| Formula | Case | Theory | Largest carbon–ruthenium–iodine bond angle [deg] | Smallest C-Ru-allyl angle [degrees] | Largest C-Ru-allyl angle [degrees] | I-Ru-allyl angle [degrees] |
|---|---|---|---|---|---|---|
| gaseous Ru(allyl)I(CO)3 | name: (allyl)tricarbonyliodoruthenium | ωB97X-D3(BJ) | 174 | 94 | 130 | 93 |